First-principles data

According to Boltzmann equation in PET-MAD, on a structure that the potential relaxed and DFT didn't, Cu3AuTiTe4 (P-42m) (temperature: 300) has a relative coherence contribution to the lattice thermal conductivity at room temperature (BTE, machine-learned potential) of 11 %, a proportion of heat-carrying phonon scattering due to 4-phonon interactions at room temperature (Peierls-Boltzmann equation, machine-learning force field) of 22 %, a MFP below which phonons contribute 50% of κ_lat at room temperature (ML potential, BTE) of 47.7 nm, a lattice thermal conductivity κa at room temperature (Boltzmann transport, ML potential) of 0.96 W/mK, a lattice thermal conductivity along the b axis at room temperature from the Boltzmann transport equation with a machine-learning potential of 0.96 W/mK and a c-axis lattice thermal conductivity at room temperature from the Boltzmann transport equation with a machine-learned potential of 0.58 W/mK. At the Boltzmann equation in PET-MAD, on a structure that the potential relaxed and DFT didn't level, IrRhS₃ (No. 13) (temperature: 300) shows a relative coherence contribution to the lattice thermal conductivity at room temperature (BTE, machine-learned potential) of 1 %, a proportion of heat-carrying phonon scattering due to 4-phonon interactions at room temperature (Peierls-Boltzmann equation, machine-learning force field) of 2 % and a MFP below which phonons contribute 50% of κ_lat at room temperature (ML potential, BTE) of 109.4 nm. According to Boltzmann equation in PET-MAD, on a structure that the potential relaxed and DFT didn't, YAgTe₂O₆ (No. 14) (temperature: 300) has a relative coherence contribution to the lattice thermal conductivity at room temperature (BTE, machine-learned potential) of 41 %, a proportion of heat-carrying phonon scattering due to 4-phonon interactions at room temperature (Peierls-Boltzmann equation, machine-learning force field) of 18 % and a MFP below which phonons contribute 50% of κ_lat at room temperature (ML potential, BTE) of 1.2 nm. According to Boltzmann equation in PET-OMat, on a structure that the potential relaxed and DFT didn't, ErInO3 (P63cm) (temperature: 300) has a relative coherence contribution to the lattice thermal conductivity at room temperature (BTE, machine-learned potential) of 6 %, a proportion of heat-carrying phonon scattering due to 4-phonon interactions at room temperature (Peierls-Boltzmann equation, machine-learning force field) of 4 % and a MFP below which phonons contribute 50% of κ_lat at room temperature (ML potential, BTE) of 65.8 nm. At the Boltzmann equation in PET-MAD, on a structure that the potential relaxed and DFT didn't level, PdLi₂O₂ (No. 71) (temperature: 300) shows a relative coherence contribution to the lattice thermal conductivity at room temperature (BTE, machine-learned potential) of 1 %, a proportion of heat-carrying phonon scattering due to 4-phonon interactions at room temperature (Peierls-Boltzmann equation, machine-learning force field) of 9 % and a MFP below which phonons contribute 50% of κ_lat at room temperature (ML potential, BTE) of 30.4 nm. At the Boltzmann equation in PET-MAD, on a structure that the potential relaxed and DFT didn't level, Ga₂ZnCuPS₃ (No. 31) (temperature: 300) shows a relative coherence contribution to the lattice thermal conductivity at room temperature (BTE, machine-learned potential) of 2 %, a proportion of heat-carrying phonon scattering due to 4-phonon interactions at room temperature (Peierls-Boltzmann equation, machine-learning force field) of 11 % and a MFP below which phonons contribute 50% of κ_lat at room temperature (ML potential, BTE) of 189.4 nm. At the Boltzmann equation in PET-MAD, on a structure that the potential relaxed and DFT didn't level, silver thiogallate (No. 21) (temperature: 300) shows a relative coherence contribution to the lattice thermal conductivity at room temperature (BTE, machine-learned potential) of 21 %, a proportion of heat-carrying phonon scattering due to 4-phonon interactions at room temperature (Peierls-Boltzmann equation, machine-learning force field) of 24 % and a MFP below which phonons contribute 50% of κ_lat at room temperature (ML potential, BTE) of 6.9 nm. At the Boltzmann equation in PET-MAD, on a structure that the potential relaxed and DFT didn't level, RbYTe₂O₆ (No. 14) (temperature: 300) shows a relative coherence contribution to the lattice thermal conductivity at room temperature (BTE, machine-learned potential) of 43 %, a proportion of heat-carrying phonon scattering due to 4-phonon interactions at room temperature (Peierls-Boltzmann equation, machine-learning force field) of 18 % and a MFP below which phonons contribute 50% of κ_lat at room temperature (ML potential, BTE) of 1.4 nm. According to Boltzmann equation in PET-MAD, on a structure that the potential relaxed and DFT didn't, CuAsSe (No. 62) (temperature: 300) has a relative coherence contribution to the lattice thermal conductivity at room temperature (BTE, machine-learned potential) of 3 %, a proportion of heat-carrying phonon scattering due to 4-phonon interactions at room temperature (Peierls-Boltzmann equation, machine-learning force field) of 13 % and a MFP below which phonons contribute 50% of κ_lat at room temperature (ML potential, BTE) of 48.0 nm. At the Boltzmann equation in PET-OMat, on a structure that the potential relaxed and DFT didn't level, Ce₂N₂Te (No. 139) (temperature: 300) shows a relative coherence contribution to the lattice thermal conductivity at room temperature (BTE, machine-learned potential) of 1 %, a proportion of heat-carrying phonon scattering due to 4-phonon interactions at room temperature (Peierls-Boltzmann equation, machine-learning force field) of 12 % and a MFP below which phonons contribute 50% of κ_lat at room temperature (ML potential, BTE) of 22.5 nm. According to Boltzmann equation in PET-MAD, on a structure that the potential relaxed and DFT didn't, NaRhO2 (R-3m) (temperature: 300, grain: 20) has a relative coherence contribution to the lattice thermal conductivity at room temperature (BTE, machine-learned potential) of 1 %, a proportion of heat-carrying phonon scattering due to 4-phonon interactions at room temperature (Peierls-Boltzmann equation, machine-learning force field) of 9 %, a MFP below which phonons contribute 50% of κ_lat at room temperature (ML potential, BTE) of 68.8 nm and a mean LTC in 20 nm grains at room temperature from Boltzmann transport calculations using a machine-learned force field of 10.62 W/mK. At the Boltzmann equation in PET-MAD, on a structure that the potential relaxed and DFT didn't level, InLi₃K₂Se₄ (No. 26) (temperature: 300) shows a relative coherence contribution to the lattice thermal conductivity at room temperature (BTE, machine-learned potential) of 20 %, a proportion of heat-carrying phonon scattering due to 4-phonon interactions at room temperature (Peierls-Boltzmann equation, machine-learning force field) of 10 % and a MFP below which phonons contribute 50% of κ_lat at room temperature (ML potential, BTE) of 20.6 nm.